Simulation summary

When a Zn atom (bonded to 4 O; 3.77 Å from the defect) at interstitial H (charge -1; as a hydroxyl; nearest metals Ga at 2.3 Å, Zn at 2.5 Å, Ga at 2.7 Å, Ga at 2.8 Å and Zn at 3.0 Å) in underdense amorphous InGaZnO4 of density 4.75 g/cm³ is calculated with r2SCAN (remark: such values missed their lab check; a learned potential made the glass; it may ionize in a larger cell; metals trap two of the electrons, and in HSE06 such forms are almost never as stable as charge +1; includes a lasting rearrangement of the glass), the QCC C_Q for Zn-67 is 38.1 MHz and the asymmetry parameter η of the electric field gradient tensor is 0.23.